Q: What does AM05 give for In2B25P27 [I-4m2] (middle pair) (remark: doubtful: it includes the strain energy of another functional's geometry)?
A: The interaction energy of the pair (negative for attraction) is -0.723 eV.

Task: estimate the vdW-DF2 result for Ba12Sr3P2Te13 [Fmm2] (close pair) (remark: doubtful).
Answer: interaction energy of the pair (negative for attraction) -0.019 eV

Q: What does vdW-DF-C09 give for LaY5Ta2O14 [C2/m] (far pair) (remark: doubtful: it includes the strain energy of another functional's geometry)?
A: The interaction energy of the pair (negative for attraction) is -0.026 eV.

Q: What does DFT-PBEsol give for Ca5H5BrCl9 [P1] (close pair)?
A: The interaction energy of the pair (negative for attraction) is -0.001 eV.

Task: estimate the PET-OMAD-S (machine-learned potential) result for GaSn7Si6Ge10 [P1] (close pair).
Answer: interaction energy of the pair (negative for attraction) 0.205 eV

Task: estimate the r2SCAN+D3(BJ) result for Ga8BiSe7 [P-3m1] (middle pair) (remark: doubtful: the cell, or its vacuum, may be too small for this result).
Answer: interaction energy of the pair (negative for attraction) -0.162 eV

Q: What does rVV10 give for In2Ga6AsSe7 [P1] (far pair)?
A: The interaction energy of the pair (negative for attraction) is -0.067 eV.

Task: estimate the BEEF-vdW result for Sc25Cd2N27 [I4/mmm] (middle pair) (remark: doubtful: it includes the strain energy of another functional's geometry).
Answer: interaction energy of the pair (negative for attraction) 0.203 eV

Task: estimate the r2SCAN+D3(BJ)+SOC result for K4Y2Sb2Se7I [P1] (middle pair) (remark: doubtful: it includes the strain energy of another functional's geometry).
Answer: interaction energy of the pair (negative for attraction) -0.574 eV

Q: What does DFT (LDA) give for ordered Mg0.25Zn0.625Cd0.125Se [P-42m] (middle pair) (remark: doubtful: it includes the strain energy of another functional's geometry)?
A: The interaction energy of the pair (negative for attraction) is -0.045 eV.

Q: What does DFT (r2SCAN) give for HfW2MoSi7As [Amm2] (close pair) (remark: doubtful: the reference from which the result counts may be unsound)?
A: The interaction energy of the pair (negative for attraction) is 0.019 eV.

Task: estimate the HSE06+D3(BJ) result for Se18S8I [P1] (far pair) (remark: doubtful: it includes the strain energy of another functional's geometry).
Answer: interaction energy of the pair (negative for attraction) -0.172 eV

Task: estimate the HISS result for Ta9As2Te16 [P1] (close pair) (remark: doubtful: it includes the strain energy of another functional's geometry).
Answer: interaction energy of the pair (negative for attraction) 0.030 eV

Q: What does hybrid DFT (HSE06) give for Rh4LiSn7 [P1] (middle pair) (remark: doubtful: it includes the strain energy of another functional's geometry)?
A: The interaction energy of the pair (negative for attraction) is 0.107 eV.

Q: What does DFT (r2SCAN) give for In6SnP4As2Sb [C2] (middle pair) (remark: doubtful: the reference from which the result counts may be unsound)?
A: The interaction energy of the pair (negative for attraction) is -0.025 eV.

Task: estimate the MS1 result for LuCd8S9 [R3m] (far pair) (remark: doubtful: it includes the strain energy of another functional's geometry).
Answer: interaction energy of the pair (negative for attraction) 0.312 eV

Task: estimate the TM result for Hf2ZrTiAsS7 [P1] (close pair) (remark: doubtful: it includes the strain energy of another functional's geometry).
Answer: interaction energy of the pair (negative for attraction) -1.269 eV

Task: estimate the PET-OMat-S (machine-learned potential) result for Pt2Au19Cu14 [P-1] (middle pair).
Answer: interaction energy of the pair (negative for attraction) -0.012 eV

Q: What does hybrid DFT (HSE06) give for CaLa13Zr2 [P4/mmm] (far pair) (remark: doubtful: it includes the strain energy of another functional's geometry)?
A: The interaction energy of the pair (negative for attraction) is -0.212 eV.

Q: What does hybrid DFT (HSE06) give for BaRh4SO7 [R-3m] (far pair) (remark: doubtful: it includes the strain energy of another functional's geometry)?
A: The interaction energy of the pair (negative for attraction) is -0.055 eV.

Q: What does PET-OMat-S (machine-learned potential) give for Li2Ga22Ge3 [P1] (far pair) (remark: doubtful: the cells may differ in a second way, such as a distortion that only some of them made, so their differences needn't come from the stated change)?
A: The interaction energy of the pair (negative for attraction) is -0.202 eV.

Task: estimate the DFT-PBEsol result for Y3Ta6ON11 [Cm] (middle pair) (remark: doubtful: the reference from which the result counts may be unsound).
Answer: interaction energy of the pair (negative for attraction) -0.055 eV

Q: What does DFT (r2SCAN) give for ReGe5N6O3 [P1] (close pair)?
A: The interaction energy of the pair (negative for attraction) is -1.166 eV.

Task: estimate the HSEsol result for Mg4Pd9AuP4 [Cmmm] (middle pair) (remark: doubtful: it includes the strain energy of another functional's geometry).
Answer: interaction energy of the pair (negative for attraction) 0.003 eV